Computed values

pristine Cu(110), Cl atom (bonded to 2 Cu of the surface) of the adsorbed product of the step SiH2Cl2 → SiH2Cl* + Cl*, surface coverage 0.93 nm⁻² by PBEsol ΔSCF on r²SCAN+rVV10 geometries (remark: its lab check passed, but had no case like this; the product may have lower forms) → Cl 2p3/2 BE (vs. E$_{F}$, one-point calibration to experiment) 198.09 eV